Simulation summary

Compound & Space group & System & Functional & Nearest-neighbor Nb-N distance (charge state +2) [angstrom] & Δr(Nb) from the lattice site, q = +2 [angstrom] & Nearest-neighbor Nb-N distance (charge state +1) [angstrom] & Δr(Nb) from the lattice site, q = +1 [angstrom] & Nearest-neighbor Nb-N distance (charge state 0) [angstrom] & Δr(Nb) from the lattice site, q = 0 [angstrom] \\
\hline
monoclinic Al$_3$N$_4$Y & Cm & Nb atom occupying an Y lattice site, an ordered alloy & DD-RSH-CAM & 1.89 & 0.03 & 1.95 & 0.01 & 2.02 & 0.14 \\